BiSb$_{3}$Se$_{2}$Te$_{4}$ (R3m, #160)
functional: PBE+D3(BJ)
V/N: 30.1 A^3/atom